First-principles data

r2SCAN+rVV10 predicts that Sb(0001) on SrO(110) (rock salt structure) has an interfacial distance of 2.20 angstrom.
r2SCAN+rVV10 with HSE06 band edges predicts that cubic Ge (110)/spinel ZnCr2O4 (110), coincidence cell 2 has a ΔE_v (Ge relative to ZnCr2O4) of 2.13 eV and a ΔE_c (Ge relative to ZnCr2O4) of -1.46 eV.
r2SCAN+rVV10 gives monoclinic AlGa3N4 (010) [wurtzite (11-20)] covered by cubic PrH2 (110) (remark: this method failed a lab check: work of separation) a work of separation of 1.75 J/m2.
r2SCAN+rVV10 gives rhombohedral Ba3W2O9 (11-23) covered by cubic ZnS (110) a work of separation of 0.545 J/m2, a d_min (film–substrate) of 1.96 angstrom and an interface dipole (ID) of 1.56 eV.
r2SCAN+rVV10 with HSE06 band edges gives orthorhombic InGaN2 (100) [wurtzite (11-20)]/hexagonal CuAlO2 (10-10), coincidence cell 2 a ΔE_v (InGaN2 relative to CuAlO2) of 1.21 eV and a ΔE_c (InGaN2 relative to CuAlO2) of -0.702 eV.
r2SCAN+rVV10 gives Cmce Bi2TeO6(010) on Fd-3m Si(100) a work of separation of 3.82 J/m2, a d_min (film–substrate) of 1.63 angstrom and an interface dipole (ID) of 1.17 eV.
r2SCAN+rVV10 with HSE06 band edges predicts that Fm-3m HfN(100) on P21/m ZrSe3(001) (remark: this method failed a lab check: a barrier's change between two metals on one substrate) has an electron Schottky barrier of 0.120 eV and a hole Schottky barrier of 0.826 eV.
r2SCAN+rVV10 gives orthorhombic Sr3P4 (010) covered by hexagonal AlB2 (10-12) (remark: this method failed a lab check: work of separation) a work of separation of 1.14 J/m2.